Calculations on the (110) surface of Ti4Nb4Ir in I4/mmm (13.6 Å film) with PBEsol yield a DOS within ~0.2 eV of E_F of 1.319 states/eV per atom.
With LDA, we obtain for hafnium zirconium nitride (HfZr2N) in Immm a DOS within ~0.2 eV of E_F of 0.586 states/eV per atom and a ⟨v_F⟩ of 3.787 10⁵ m/s.
Calculations on the (001) surface plane of tantalum niobium germanide (TaNbGe) in Pnma (d_slab = 12.7 Å) with r2SCAN+SOC yield a DOS within ~0.2 eV of E_F of 0.532 states/eV per atom.
Calculations on the (110) surface plane of yttrium rhodium germanide (YRhGe) in Pnma (d_slab = 5.4 Å) with PBEsol yield a DOS within ~0.2 eV of E_F of 0.623 states/eV per atom.